DFT results

[r2SCAN+rVV10] amorphous Y2O3, reaction Y-O + H2O → Y-OH + H-O of one molecule with one Y-O bond, at one 2.49 Å bond picked as typical, with the attacked Y bonded to 5 O, and the leaving O to 4 Y at angles of 102°, 114° and 115° to the bond, in the product (remark: a learned potential made the glass; other bonds change too; the molecule falls apart with no barrier; the attacked bond doesn't fully break): Bader charge on Y at the site of attack = 2.17 e, q_Bader(leaving O) = -1.44 e, QTAIM charge of the molecule's O atom = -1.41 e, atoms-in-molecules (AIM) net charge of the transferred hydrogen = 0.62 e
[r2SCAN+rVV10] polar Pca2₁ ZrO2 containing Ba on 3.12% of cation sites together with compensating O-site vacancies on 1.56% of O sites, clamped to the polar phase's (111) plane at -1% biaxial strain, in its own lowest orientation, one quasi-random Zr31BaO63 cell (remark: not checked against measurements): shortest pseudocubic lattice parameter = 5.043 Å, median of the three pseudocubic lattice parameters = 5.088 Å, longest pseudocubic lattice parameter = 5.268 Å
[HSE06+rVV10 on r2SCAN+rVV10 geometries] one Fe atom on free-standing monolayer 1T-HfS2 with two S vacancies, one in each face and as close as they can be (remark: the same calculation in r2SCAN+rVV10 missed its lab check): Eb at the lowest-energy site, relative to the free atom (positive = bound) = 3.42 eV, penetration transition-state energy vs. free atom = -1.38 eV, lowest-energy-site energy with respect to an adatom on the pristine monolayer = -0.73 eV, ETS for penetration vs. adatom on the pristine sheet = 1.31 eV
[ωB97M-V//ωB97X-D3(BJ)] the gas-phase dissociation TaCl3(OEt)⁻ → TaCl3⁻ + OEt (remark: not checked against measurements; spin-contaminated; a ground state's spin is unsure; a structure keeps a stray imaginary mode): dissociation energy at 0 K = 4.76 eV
[ωB97X-D3(BJ)] gaseous Ge(OMe)2⁻, doublet, anion of: dimethoxogermanium: distance between the central Ge atom and a coordinating O atom = 1.888 Å, θ_O-Ge-O = 96 deg
[ωB97M-V//ωB97X-D3(BJ)] the gas-phase dissociation SiH2FI⁻ → SiH2F⁻ + I (remark: not checked against measurements): dissociation energy at 0 K = 2.14 eV
[r2SCAN] zirconium carbide ZrC in No. 225, coherent (111) twin boundary with cations at the boundary plane (remark: not checked against measurements): fault energy per unit area = 778 mJ/m²
[B2GP-PLYP-D3(BJ)//ωB97X-D3(BJ)] gaseous AsH3, name: arsine: ionization energy without geometry relaxation = 10.38 eV, adiabatic IP = 9.65 eV
[transition-state theory on rev-vdW-DF2//r2SCAN+rVV10] Cu (111), bare, reaction RuO4 → RuO3* + O* at a full inhibitor layer of ethanethiol (bound by EtSH → C2H5S* + ½ H2; 6.1 per nm²), less one molecule per cell,, 1.48 nm² cell, gas at 10 Pa (remark: not checked against measurements; from a constrained structure, not a true saddle; the product can fall back, so it assumes a further step that takes 1 s; with estimated vibrations): log10 of net reaction events per site per second at 150 °C, disregarding competing reactions = -8.4, log10 of net reaction events per site per second at 250 °C, disregarding competing reactions = -6.7, log10 of net reaction events per site per second at 350 °C, disregarding competing reactions = -5.5
[optB88-vdW//rev-vdW-DF2] CH3C(C)CCH2 adsorbed on Ru/Si-terminated CsCl-type RuSi(110) (remark: the same calculation in rev-vdW-DF2 missed its lab check): E_f (vs. CH4(g), H2(g)) = 5.28 eV
[rev-vdW-DF2//r2SCAN+rVV10] a-HfO2 with a surface OH coverage of 6.7 per nm², reaction Hf(NMe2)4 → HfC8H24N4(H)* (in which the surface's O-H bond parts, with what it took from the surface in brackets; Hf(NMe2)4 = tetrakis(dimethylamido)hafnium) at a full inhibitor layer of butylamine (bound by BuNH2 + OH* → C4H10N* + H2O; 4.2 per nm²), 1.19 nm² cell (remark: not checked against measurements; an unconfirmed saddle; one patch of a glass that a learned potential made): energy of the transition state with respect to the separated reactants = 0.43 eV, surface reaction barrier starting from the adsorbed state = 1.08 eV, TS energy on the inhibited surface relative to that on the uninhibited surface, each at its best site = 2.31 eV
[HSE06 on r2SCAN geometries] a-InGaZnO (In:Ga:Zn = 1:1:2), Zn atom (neighbours O at 1.92, 1.93 and 1.96 Å; H at 1.70 Å; nearest metal Zn at 2.79 Å; 1.7 Å from the defect) at an O vacancy holding two H (charge +1; as two H on metals; the missing O was bonded to 1 Ga and 2 Zn; nearest metals Ga at 1.9 Å, Zn at 2.0 Å, Zn at 2.2 Å, Zn at 3.2 Å and Ga at 3.3 Å) (remark: a learned potential made the glass; the structure isn't a minimum in HSE06; the isotropic part lacks core polarization; this form is never the stable one in HSE06): isotropic part of the ⁶⁷Zn hyperfine interaction = -10.5 MHz, principal ⁶⁷Zn HFCC (smallest in magnitude) = 12.6 MHz, principal value of A(⁶⁷Zn) with the second-largest magnitude = -18.6 MHz, largest-magnitude principal value of the ⁶⁷Zn hyperfine tensor = -25.4 MHz
[rev-vdW-DF2] reaction RuCl2(CO)3(g) + 3/2 O2(g) → Ru(s) + 3 CO2(g) + Cl2(g) (remark: this method missed its lab check, putting depositions too far uphill): electronic reaction energy ΔEr = -5.63 eV, ΔrG at 200 °C, pi = 1 bar for every gas = -6.20 eV, ΔrG at 300 °C, pi = 1 bar for every gas = -6.33 eV, ΔrG at 400 °C, pi = 1 bar for every gas = -6.45 eV
[RPBE//r2SCAN+rVV10] fluorinated monoclinic ZrO2(-111), with 18.0 F per nm², ligand transfer F* + SiCl2(CH3)2 → Cl* + SiFCl(CH3)2, which hands Cl to a top Zr atom (originally bonded to 5 F and 3 O), 1.33 nm² cell (remark: not checked against measurements; the starting site has a lower form; the surface is metastable, as it has a lower form): E_ads of the reactant prior to reaction (more negative = stronger binding) = 0.30 eV, energy of reaction from the isolated reactants to the adsorbed products, without desorption = 1.00 eV, net reaction energy including product desorption, relative to the separated reactants, for the lowest-energy surface form found = 0.14 eV
[PBEsol (partly with r2SCAN force constants) + T-matrix and Boltzmann transport] zinc-blende GeSi in F-43m, Pt on Ge's site, ordered model, neutral, 1e20 defects/cm³ (remark: the same calculation in r2SCAN missed its lab check; rough, as its electronic state depends on the k-points; the real, disordered material conducts heat much less well; rough, as an atom is too loosely held to be harmonic; the force constants are rough): avg. phonon-defect scattering rate (ΔIFC only, f = 0.5 THz) = 23 ns⁻¹, avg. phonon-defect scattering rate (ΔIFC only, f = 1 THz) = 110 ns⁻¹, avg. phonon-defect scattering rate (ΔIFC only, f = 1.5 THz) = 38 ns⁻¹, avg. phonon-defect scattering rate (ΔIFC only, f = 2 THz) = 33 ns⁻¹, avg. phonon-defect scattering rate (ΔIFC only, f = 3 THz) = 85 ns⁻¹, avg. phonon-defect scattering rate (ΔIFC only, f = 4 THz) = 62 ns⁻¹
[vdW-DF2] NMe3 adsorbed on bare Ir(111), coverage 0.98 per nm², intact: min. d(N–Ir), adsorbate N to surface Ir = 2.44 Å
[PBEsol (partly with r2SCAN force constants) + T-matrix and Boltzmann transport] 3C-SiC in F-43m, Ru on C's site, neutral (remark: the same calculation in r2SCAN missed its lab check; may not be converged in the phonon mesh; from a small supercell, whose images affect the defect strongly): phononic thermal conductivity at 300 K with 1 × 10¹⁷ defects per cubic centimeter = 480 W m-1 K-1, phononic thermal conductivity at 300 K with 1 × 10¹⁸ defects per cubic centimeter = 464 W m-1 K-1, lattice thermal conductivity at 300 K for a defect concentration of 1 × 10¹⁹ cm⁻³ = 381 W m-1 K-1, phonon thermal conductivity at 300 K and a defect density of 1 × 10²⁰ cm⁻³ = 182 W m-1 K-1
[rev-vdW-DF2] HCOO-covered Co(0001), 0.85 nm² cell: work function for an areal density of 8.2 adsorbates per nm² = 4.95 eV, adsorbate Bader charge, averaged over the adlayer, at 8.2 adsorbates/nm² = -0.59 e, work function for an areal density of 9.4 adsorbates per nm² = 5.52 eV, adsorbate Bader charge, averaged over the adlayer, at 9.4 adsorbates/nm² = -0.59 e, work function for an areal density of 10.6 adsorbates per nm² = 6.09 eV, adsorbate Bader charge, averaged over the adlayer, at 10.6 adsorbates/nm² = -0.58 e
[PBEsol] W_6 on hydroxylated α-Al2O3(0001) (15.3 bridging OH nm⁻²), lowest form found, unreacted with the surface (remark: the same calculation in r2SCAN+rVV10 missed its lab check; rests on an intact structure that is metastable against reacting with the surface): binding energy per atom relative to isolated adatoms (positive = bound) = 4.54 eV, ΔE per atom relative to bulk metal = 3.49 eV, mean adsorption energy per atom relative to free atoms (positive = exothermic) = 5.66 eV, E_4 + E_2 − EN (adsorbed clusters, N the total number of atoms) = 7.09 eV, E_3 + E_3 − EN (adsorbed clusters, N the total number of atoms) = 7.33 eV
[r2SCAN] Au in Fm-3m, Rh on Au's site (remark: the same calculation in PBEsol missed its lab check): isotropic elastic dipole (positive for lattice expansion) = -3.7 eV
[PBEsol] Mo 4-atom cluster on α-cristobalite SiO2(101) with 4.9 Cl per square nanometre, lowest form found, unreacted with the surface (remark: the same calculation in r2SCAN+rVV10 missed its lab check; a much lower form may have been missed; rests on an intact structure that is metastable against reacting with the surface; a cluster changed between flat and heaped in this method; the flat form may be barely stable, or a saddle): binding energy per atom relative to isolated adatoms (positive = bound) = 3.48 eV, energy cost of splitting off one atom as an isolated adatom = 6.02 eV, ΔE per atom relative to bulk metal = 3.54 eV, mean adsorption energy per atom relative to free atoms (positive = exothermic) = 3.58 eV, E_2 + E_2 − EN (adsorbed clusters, N the total number of atoms) = 4.64 eV
[optB88-vdW//rev-vdW-DF2] the reaction 4 Al(CH3)3(g) + RhCl3(g) → RhAl(s) + 3 Al(CH3)2Cl(g) + 6 CH3(g) (remark: this method missed its lab check, putting depositions too far uphill): electronic reaction energy ΔEr = 2.37 eV, ΔrG at 200 °C, pi = 1 bar for every gas = -0.49 eV, ΔrG at 300 °C, pi = 1 bar for every gas = -0.99 eV, ΔrG at 400 °C, pi = 1 bar for every gas = -1.48 eV
[transition-state theory on r2SCAN+rVV10] W (110), bare, reaction [C2H5O]* + Mo(PhEt)2 → [C2H5O]Mo(PhEt)* + PhEt (Mo(PhEt)2 = bis(ethylbenzene)molybdenum) at a full inhibitor layer of ethanol (bound by EtOH → C2H5O* + ½ H2; 6.7 per nm²), 1.48 nm² cell, gas at 10 Pa (remark: not checked against measurements; from a constrained structure, not a true saddle; its electronic state is in doubt; with estimated vibrations): log10 of the first-order pre-exponential factor for reaction of the adsorbed species in s⁻¹ at 250 °C = 11.6, log k (base 10, k in s⁻¹) for the surface reaction from the adsorbed state at 250 °C = -41.5
[LAK on r2SCAN geometries] a-InGaZnO (In:Ga:Zn = 5:1:6), O atom (bonded to 2 In and 2 Zn; 2.63 Å from the defect) at interstitial H (charge +1; as a hydroxyl; nearest metals Zn at 2.6 Å, Zn at 2.6 Å, In at 2.6 Å, Zn at 2.8 Å and Zn at 2.8 Å) (remark: such values missed their lab check; a learned potential made the glass; includes a lasting rearrangement of the glass): oxygen-17 quadrupolar coupling C_Q = 1.96 MHz